K2MgThTe4 (space group P2/m)
functional: r²SCAN+rVV10
mean Bader basin volume (K): 22.4 Å³
mean Bader basin volume (Mg): 7.3 Å³
mean Bader basin volume (Th): 23.9 Å³
mean Bader basin volume (Te): 51.3 Å³

FSeTe (space group P1̄)
functional: r²SCAN+rVV10
mean Bader basin volume (Te): 24.1 Å³
mean Bader basin volume (Se): 28.1 Å³
mean Bader basin volume (F): 14.4 Å³

Cu5AgAu6 (space group Immm)
functional: r2SCAN
mean Bader basin volume (Cu): 11.2 Å³
mean Bader basin volume (Ag): 15.0 Å³
mean Bader basin volume (Au): 18.2 Å³

Pt₃Te₈ (space group R3̄)
functional: r²SCAN+rVV10
mean Bader basin volume (Pt): 21.0 Å³
mean Bader basin volume (Te): 26.6 Å³

Ba₂O₈Si₂Ti (space group P4bm)
functional: r2SCAN
mean Bader basin volume (Ba): 24.5 Å³
mean Bader basin volume (Ti): 7.8 Å³
mean Bader basin volume (Si): 2.8 Å³
mean Bader basin volume (O): 16.0 Å³

AlHfMn (space group Amm2)
functional: r2SCAN
mean Bader basin volume (Hf): 16.5 Å³
mean Bader basin volume (Mn): 17.5 Å³
mean Bader basin volume (Al): 15.7 Å³

ClGaI (space group C2/m)
functional: r²SCAN+rVV10
mean Bader basin volume (Ga): 17.2 Å³
mean Bader basin volume (I): 47.9 Å³
mean Bader basin volume (Cl): 34.8 Å³

Bi₂HgO₆Pd (space group R3)
functional: r2SCAN
mean Bader basin volume (Bi): 18.5 Å³
mean Bader basin volume (Hg): 17.9 Å³
mean Bader basin volume (Pd): 11.5 Å³
mean Bader basin volume (O): 12.5 Å³

AsMgPd₄Pt (space group P4/mmm)
functional: r2SCAN
mean Bader basin volume (Mg): 5.3 Å³
mean Bader basin volume (Pd): 17.4 Å³
mean Bader basin volume (Pt): 21.2 Å³
mean Bader basin volume (As): 14.1 Å³

Cl₆MnNa₂Sn (space group R3)
functional: r²SCAN+U+rVV10
mean Bader basin volume (Na): 9.2 Å³
mean Bader basin volume (Mn): 11.6 Å³
mean Bader basin volume (Sn): 22.4 Å³
mean Bader basin volume (Cl): 32.5 Å³

H₂O₈Se₂Zn (space group P2₁/c)
functional: r2SCAN
mean Bader basin volume (Zn): 8.6 Å³
mean Bader basin volume (H): 1.6 Å³
mean Bader basin volume (Se): 8.3 Å³
mean Bader basin volume (O): 16.1 Å³

Pd₂SnY₅ (space group I4/mcm)
functional: r2SCAN
mean Bader basin volume (Y): 19.0 Å³
mean Bader basin volume (Pd): 32.3 Å³
mean Bader basin volume (Sn): 44.8 Å³

C₈H₁₈N₈O₄S₂ (space group P2₁/c)
functional: r²SCAN+rVV10
mean Bader basin volume (C): 6.1 Å³
mean Bader basin volume (H): 3.4 Å³
mean Bader basin volume (O): 16.3 Å³
mean Bader basin volume (N): 16.2 Å³
mean Bader basin volume (S): 31.8 Å³

Sc2Nb4In3C3 (space group C2/c)
functional: r2SCAN
mean Bader basin volume (Sc): 10.6 Å³
mean Bader basin volume (Nb): 15.0 Å³
mean Bader basin volume (In): 26.0 Å³
mean Bader basin volume (C): 13.1 Å³

RbK2AgF6 (space group P21/c)
functional: r2SCAN
mean Bader basin volume (Rb): 25.8 Å³
mean Bader basin volume (K): 20.2 Å³
mean Bader basin volume (Ag): 12.6 Å³
mean Bader basin volume (F): 17.1 Å³

CdCl₆DyTl (space group P3̄1c)
functional: r²SCAN+rVV10
mean Bader basin volume (Tl): 32.6 Å³
mean Bader basin volume (Dy): 15.2 Å³
mean Bader basin volume (Cd): 15.9 Å³
mean Bader basin volume (Cl): 33.5 Å³

FeRh3Ir4 (space group C2/m)
functional: r2SCAN
mean Bader basin volume (Fe): 9.7 Å³
mean Bader basin volume (Rh): 13.5 Å³
mean Bader basin volume (Ir): 15.2 Å³

La2Pt3AgAs4 (space group P-4m2)
functional: r2SCAN
mean Bader basin volume (La): 21.7 Å³
mean Bader basin volume (Pt): 22.0 Å³
mean Bader basin volume (Ag): 18.1 Å³
mean Bader basin volume (As): 18.6 Å³

Br₃CuSr (space group Pna2₁)
functional: r²SCAN+rVV10
mean Bader basin volume (Sr): 19.2 Å³
mean Bader basin volume (Cu): 16.6 Å³
mean Bader basin volume (Br): 34.1 Å³

C₁₀H₈O₄ (space group P1̄)
functional: r²SCAN+rVV10
mean Bader basin volume (C): 8.8 Å³
mean Bader basin volume (H): 5.1 Å³
mean Bader basin volume (O): 15.6 Å³

At₄EuO₁₂Pd (space group C2)
functional: r2SCAN
mean Bader basin volume (Eu): 17.1 Å³
mean Bader basin volume (Pd): 17.9 Å³
mean Bader basin volume (At): 16.3 Å³
mean Bader basin volume (O): 13.8 Å³

CHf₂N₄ (space group P3̄m1)
functional: r2SCAN
mean Bader basin volume (Hf): 10.9 Å³
mean Bader basin volume (C): 6.9 Å³
mean Bader basin volume (N): 14.3 Å³

Fe5Pd6Pt (space group Immm)
functional: r2SCAN
mean Bader basin volume (Fe): 10.9 Å³
mean Bader basin volume (Pd): 15.9 Å³
mean Bader basin volume (Pt): 17.9 Å³

Pd8SbP2 (space group C2/m)
functional: r2SCAN
mean Bader basin volume (Pd): 15.6 Å³
mean Bader basin volume (Sb): 18.1 Å³
mean Bader basin volume (P): 12.4 Å³